crystal, symmetry, system, theory, result, experiment
cubic CsO4Cl, -, +1.2% biaxial strain in the (111) plane, rSCAN, theoretical Eg 6.04 eV, -
rhombohedral SnPbI6, R3, -2.4% uniaxial strain along [11-20], MACE-MPA-0+D3(BJ) (machine-learned potential), V/N 41.2 A^3/atom, -
trigonal B3NSb2, P3m1, -, HSE06, theoretical Eg 0.00 eV, -
tetragonal HfTeF2, P4/mmm, "+2% biaxial strain in the (001) plane, other dimensions held", B3LYP, theoretical Eg 1.01 eV, -
SnGe6Pb, P3m1, +0.75% biaxial strain in the (0001) plane, LDA, ε⊥ (normal to the (0001) plane) -0.392 %, -
PdIn, Pm-3m, at 2.5 GPa, PBEsol, lattice constant a 3.230 Å; calculated density 10.90 g/cc; ⟨dNN⟩ 2.797 Å; min. In–1NN distance 2.797 Å; d_max from In to its first coordination shell 2.797 Å; volume change -1.723 %, "PdIn (B2, Pm-3m) at ambient pressure: a = 3.249 Å"
LiH, Fm-3m, +1.8% shear strain between [110] and [001], PBEsol, ⟨dNN⟩ 1.987 Å; min. H–1NN distance 1.987 Å; d_max from H to its first coordination shell 1.987 Å, -
fcc La, Fm-3m, -, optB88-vdW, K0 29 GPa, bulk modulus = 23.1 GPa (fcc)
tetragonal LuCaBaAsO6, P42/mmc, -, MACE-MPA-0 (machine-learned potential), max. Γ phonon freq. (computed cell) 749.9 cm^-1; relative energy E_rel (reference: F-43m ordering) -6.943 meV/atom, -
alpha-Fe, -, -, WC, density of states within about 0.2 eV of the Fermi energy 0.971 states/eV per atom; average electron speed at the Fermi level 4.018 10⁵ m/s; spin polarization ratio near the Fermi energy 46.60 %; largest on-site spin moment 2.198 μ_B, "ordered moment = 2.2 μB (for Fe, polarized neutron diffraction)"
PbSnO2, P4/nmm, -, rev-vdW-DF2, CBM effective mass 0.31 m0, -
rhombohedral BiFeO3, R3c, -0.75% biaxial strain in the (0001) plane, PBEsol, theoretical Eg 0.81 eV, -